Computed values

Compound; Space group; Functional; Modulus of rigidity [GPa]; Elastic modulus [GPa]
Co21Sn2B6; Fm-3m; PBEsol; 106; 278